First-principles data

compound, space group, case, functional, remark, highest optical phonon frequency at Γ [cm⁻¹]
CaMg2As2, "P-3m1, No. 164", P = 4 GPa, PBEsol, without LO-TO splitting, 302